Simulation summary

We ran transition-state theory on optB88-vdW//r2SCAN+rVV10 on 1,3-diisopropylimidazol-2-ylidene adsorbed on amorphous SiO2 with 4.1 OH per nm² (1.45 nm² cell) (remark: not checked against measurements; one patch of a glass that a learned potential made; the slab has a lower form) and found that its Arrhenius activation energy of molecular desorption at 250 °C is 1.74 eV, its lg(k$_{des}$/s⁻¹), molecular desorption, T = 150 °C is -2.5, its lg(k$_{des}$/s⁻¹), molecular desorption, T = 250 °C is 1.5, its lg(k$_{des}$/s⁻¹), molecular desorption, T = 350 °C is 4.2 and its lg(k$_{des}$/s⁻¹), molecular desorption, T = 450 °C is 6.1. We ran transition-state theory on r2SCAN+rVV10 on HfCl4 adsorbed on a full inhibitor layer of butanal (bound by butanal → C4H8O*; 0.9 per nm²) on amorphous Si3N4 with 4.3 NH2 and 4.3 NH per nm² (1.16 nm² cell) (remark: not checked against measurements; one patch of a glass that a learned potential made; the slab has a lower form; with estimated vibrations) and found that its Arrhenius activation energy of molecular desorption at 250 °C is 1.92 eV, its log10 of the prefactor of molecular desorption in s⁻¹ at 250 °C is 18.8, its lg(k$_{des}$/s⁻¹), molecular desorption, T = 150 °C is -4.1, its lg(k$_{des}$/s⁻¹), molecular desorption, T = 250 °C is 0.3 and its lg(k$_{des}$/s⁻¹), molecular desorption, T = 350 °C is 3.3. We ran transition-state theory on optB88-vdW//r2SCAN+rVV10 on HfCl4 adsorbed on a full inhibitor layer of bis(dimethylamino)dimethylsilane (bound by SiMe2(NMe2)2 → SiC6H17N2* + ½ H2; 1.9 per nm²) on Ru (0001), bare (1.57 nm² cell) (remark: not checked against measurements; with estimated vibrations) and found that its Arrhenius activation energy of molecular desorption at 250 °C is 0.79 eV, its lg(k$_{des}$/s⁻¹), molecular desorption, T = 150 °C is 8.1, its lg(k$_{des}$/s⁻¹), molecular desorption, T = 250 °C is 10.0 and its lg(k$_{des}$/s⁻¹), molecular desorption, T = 350 °C is 11.2. When Mo(CO)6 adsorbed on a full inhibitor layer of 1-octanethiol (bound by OctSH + OH* → C8H17S* + H2O; 4.5 per nm²), less one molecule per cell, on amorphous Al$_2$O$_3$ with 7.2 OH/nm² (1.11 nm² cell) is calculated with transition-state theory on optB88-vdW//r2SCAN+rVV10 (remark: not checked against measurements; one patch of a glass that a learned potential made; the slab has a lower form; with estimated vibrations), the Arrhenius activation energy of molecular desorption at 250 °C is 0.49 eV, the lg(k$_{des}$/s⁻¹), molecular desorption, T = 150 °C is 10.5, the lg(k$_{des}$/s⁻¹), molecular desorption, T = 250 °C is 11.7 and the lg(k$_{des}$/s⁻¹), molecular desorption, T = 350 °C is 12.4. When isopropoxodimethylaluminium adsorbed on a full inhibitor layer of acetylacetone (enol) (bound by Hacac → C5H7O2* + ½ H2; 2.7 per nm²) on W (110), bare (1.48 nm² cell) is calculated with transition-state theory on optB88-vdW//r2SCAN+rVV10 (remark: not checked against measurements; with estimated vibrations), the Arrhenius activation energy of molecular desorption at 250 °C is 0.59 eV, the lg(k$_{des}$/s⁻¹), molecular desorption, T = 150 °C is 10.5, the lg(k$_{des}$/s⁻¹), molecular desorption, T = 250 °C is 11.9 and the lg(k$_{des}$/s⁻¹), molecular desorption, T = 350 °C is 12.8. We ran transition-state theory on HSE06-D3(BJ)//r2SCAN+rVV10 on (cyclopentadienyl)tris(dimethylamido)hafnium adsorbed on a full inhibitor layer of butyl(dimethylamino)dimethylsilane (bound by SiMe2(nBu)(NMe2) + H* → SiC6H15* + C2H7N; 2.5 per nm²), less one molecule per cell, on amorphous HfO2 with 6.7 OH per nm² (1.19 nm² cell) (remark: not checked against measurements; one patch of a glass that a learned potential made; with estimated vibrations) and found that its Arrhenius activation energy of molecular desorption at 250 °C is 0.92 eV, its lg(k$_{des}$/s⁻¹), molecular desorption, T = 150 °C is 8.2, its lg(k$_{des}$/s⁻¹), molecular desorption, T = 250 °C is 10.3 and its lg(k$_{des}$/s⁻¹), molecular desorption, T = 350 °C is 11.7. When 3-hexyne adsorbed on TiN(111), with a full layer of O in the places of the next N, and H on one O in three (0.93 nm² cell) is calculated with transition-state theory on optB88-vdW//r2SCAN+rVV10 (remark: not checked against measurements), the Arrhenius activation energy of molecular desorption at 250 °C is 0.87 eV, the lg(k$_{des}$/s⁻¹), molecular desorption, T = 150 °C is 6.9, the lg(k$_{des}$/s⁻¹), molecular desorption, T = 250 °C is 8.9, the lg(k$_{des}$/s⁻¹), molecular desorption, T = 350 °C is 10.2 and the lg(k$_{des}$/s⁻¹), molecular desorption, T = 450 °C is 11.1.